PBEsol ΔSCF on r2SCAN+rVV10 geometries predicts that a Ti atom (in I3Ti; bonded to 3 I, and to 2 O of the surface) of the adsorbed product of the step O-H* + TiI4 → O-TiI3* + HI on hydroxylated anatase TiO2(001), with 4.7 terminal OH per nm² (coverage 0.78 per nm²) (remark: its lab check passed, but had no case like this; the real surface's full reconstruction is left out; the product may have lower forms; less sure for a transition metal in a compound) has a Ti 2p3/2 binding energy shift relative to the substrate peak of -1.04 eV.